HfO$_{2}$($\bar{1}$11) (monoclinic, hydroxylated, 2.3 terminal OH nm⁻² + 2.3 bridging OH nm⁻²), surface Hf atom (bonded to 6 O, and to N of the adsorbate; 1.8 Å below the adsorbate-free surface's top heavy atom) beside intact adsorbed tBuNH2, 0.76 nm⁻² coverage
functional: r²SCAN+rVV10
shortest Hf–O bond length: 2.08 Å
longest Hf-O bond distance: 2.25 Å
Hf(surface)-N(adsorbate) bond distance: 2.41 Å